Calculations on the reaction Sn-O + NH3 → Sn-NH2 + H-O of one molecule with one Sn-O bond in non-crystalline SnO₂ (one bond selected for low ETS, r = 2.01 Å, CN(attacked Sn) = 6 O, CN(leaving O) = 3 Sn, θ(Sn–O–Sn) = 132° and 138° relative to the bond) with transition-state theory on r2SCAN+rVV10 (remark: not checked against measurements; a learned potential made the glass; other bonds change too; the search is unsure in glasses with a metal; the attacked bond doesn't fully break; no tunnelling or back reaction) yield a base-10 logarithm of the per-bond reaction rate in s⁻¹ under equilibrium with the gas phase (p = 1 bar, T = 400 °C) of 3.8 and a base-10 logarithm of the per-bond reaction rate in s⁻¹ under equilibrium with the gas phase (p = 1 bar, T = 900 °C) of 4.0. With transition-state theory on r2SCAN+rVV10, we obtain for the reaction Si-O + NH3 → Si-NH2 + H-O of one molecule with one Si-O bond in amorphous Zn2SiO4 (at one 1.6 Å bond picked for a low transition state, with the attacked Si bonded to 4 O, and the leaving O to 1 Si and 1 Zn at an angle of 109° to the bond) (remark: not checked against measurements; a learned potential made the glass; other bonds change too; the search is unsure in glasses with a metal; leaves out any barrier to the bond's final parting; includes a lasting rearrangement of the glass; no tunnelling or back reaction) a base-10 logarithm of the per-bond reaction rate in s⁻¹ under equilibrium with the gas phase (p = 1 bar, T = 400 °C) of 2.3 and a base-10 logarithm of the per-bond reaction rate in s⁻¹ under equilibrium with the gas phase (p = 1 bar, T = 900 °C) of 3.4. Calculations on the reaction Si-O + NH3 → Si-NH2 + H-O of one molecule with one Si-O bond in non-crystalline TiSi₂O₆ (at a representative 1.6 Å Si–O bond, with the attacked Si coordinated by 4 O, and the leaving O by 1 Si and 2 Ti at 100° and 151° to that bond) with transition-state theory on r2SCAN+rVV10 (remark: not checked against measurements; a learned potential made the glass; other bonds change too; may be several orders of magnitude too high; the search is unsure in glasses with a metal; the attacked bond doesn't fully break; includes a lasting rearrangement of the glass; no tunnelling or back reaction) yield a base-10 logarithm of the per-bond reaction rate in s⁻¹ under equilibrium with the gas phase (p = 1 bar, T = 25 °C) of -24.0. With transition-state theory on r2SCAN+rVV10, we obtain for the reaction Mg-O + NH3 → Mg-NH2 + H-O of one molecule with one Mg-O bond in non-crystalline CaMgSi₂O₆ (one typical bond of length 1.99 Å, attacked Mg linked to 5 O, leaving O linked to 1 Si, 1 Mg and 1 Ca making 101° and 114° with the bond) (remark: not checked against measurements; a learned potential made the glass; other bonds change too; the search is unsure in glasses with a metal; the product is barely a minimum; no tunnelling or back reaction) a base-10 logarithm of the per-bond reaction rate in s⁻¹ under equilibrium with the gas phase (p = 1 bar, T = 400 °C) of -9.4 and a base-10 logarithm of the per-bond reaction rate in s⁻¹ under equilibrium with the gas phase (p = 1 bar, T = 900 °C) of -3.3. Calculations on the reaction Se-Se + HBr → Se-Br + H-Se of one molecule with one Se-Se bond in non-crystalline GeSe₂ (bond length 2.35 Å at one typical site, Se under attack bonded to 1 Se and 1 Ge, leaving Se to 1 Se and 1 Ge, inclined 91° to the bond) with transition-state theory on r2SCAN+rVV10 (remark: not checked against measurements; a learned potential made the glass; includes a lasting rearrangement of the glass; no tunnelling or back reaction) yield a base-10 logarithm of the per-bond reaction rate in s⁻¹ under equilibrium with the gas phase (p = 1 bar, T = 400 °C) of -2.6 and a base-10 logarithm of the per-bond reaction rate in s⁻¹ under equilibrium with the gas phase (p = 1 bar, T = 900 °C) of 1.0.